First-principles data

MoC in P-6m2, dissolved Ge, rich limits set by the pure elements or spontaneous vacancies, ignoring other compounds by DFT-r2SCAN (remark: not checked against measurements) → equilibrium interstitial diffusion activation energy Q in the Mo-rich limit, measured from its lowest-energy site 5.32 eV, equilibrium interstitial diffusion activation energy Q in the C-rich limit, measured from its lowest-energy site 4.89 eV